[r²SCAN] half-Heusler LiInGe in F-43m, No. 216: C11 = 98.5 GPa, C12 = 26.3 GPa, C44 = 45.6 GPa